Calculated properties

B1 zinc(II) oxide by r²SCAN (remark: doubtful: it includes the strain energy of another functional's geometry) -> energy difference ΔE with respect to the wurtzite phase 92.33 meV atom⁻¹
AlN in P63/mmc, started as NiAs type by RPBE -> energy difference ΔE with respect to the wurtzite phase 332.0 meV atom⁻¹
zinc-blende cadmium(II) sulfide by Stillinger-Weber (force field) (remark: doubtful: it includes the strain energy of another functional's geometry) -> energy difference ΔE with respect to the wurtzite phase -0.26 meV atom⁻¹
rock-salt gallium(III) nitride by PBE (remark: doubtful: it includes the strain energy of another functional's geometry) -> energy difference ΔE with respect to the wurtzite phase 332.5 meV atom⁻¹